Computed values

Ba2Br2CsP in P-6m2 was studied in PBEsol+D3(BJ), where its E_f equals -1.73 eV/atom.
Within DFT-PBEsol, NbO6Sb2 in Pbca is found to have an E_f of -1.79 eV/atom.
As2Ga2InSb in P3m1 was studied in optB88-vdW, where its E_f equals -0.21 eV/atom.
Within DFT (r2SCAN), ordered Ga0.5Al0.5As0.5Sb0.5 in R3m (remark: doubtful: it includes the strain energy of another functional's geometry) is found to have an E_f of -0.38 eV/atom.